Calculated properties

Calculations on Sr5Sb2O2 (space group Ima2) with r²SCAN+rVV10 yield a m_e* of 0.44 m₀.
With r²SCAN+rVV10, we obtain for CaFe2O4-type Dy2BaS4 a m_e* of 0.50 m₀.
With r²SCAN+rVV10, we obtain for Rb2BaMgCl6 (space group P21/c) a m_e* of 0.41 m₀.
Calculations on Ag4TiTe4 (space group I-42m) with r²SCAN+rVV10 yield a m_e* of 1.60 m₀.
Calculations on GaPSe4 (space group I-4) with r²SCAN+rVV10 yield a m_e* of 0.68 m₀.
Calculations on Na3Ag3NiF8 (space group R-3m) with r²SCAN+U yield a m_e* of 0.62 m₀.
With r²SCAN+rVV10, we obtain for PtCuTlCl6 (space group P312) a m_e* of 1.40 m₀.
Calculations on Cm2SiCl2 (space group P-3m1) with r²SCAN+rVV10 yield a m_e* of 0.31 m₀.
With r²SCAN+rVV10, we obtain for SrH2Br4 (space group I-42d) a m_e* of 1.30 m₀.
Calculations on InYS3 (space group R-3) with DFT-r2SCAN yield a m_e* of 0.87 m₀.
With DFT-r2SCAN, we obtain for Ca6Sn2O (space group Fm-3m) a m_e* of 0.17 m₀.
With r²SCAN+U, we obtain for Mg2VO3 (space group P-3m1) a m_e* of 0.40 m₀.
Calculations on Sn2Zn2RbCs3 (space group Pm) with DFT-r2SCAN yield a m_e* of 0.90 m₀.
Calculations on Y2Tl3SbS6 (space group C2/m) with r²SCAN+rVV10 yield a m_e* of 0.26 m₀.
With DFT-r2SCAN, we obtain for Ac(CN2)Cl (space group P21/m) a m_e* of 1.40 m₀.
With r²SCAN+rVV10, we obtain for C18H20CuN4O6 (space group P-1) a m_e* of 24.00 m₀.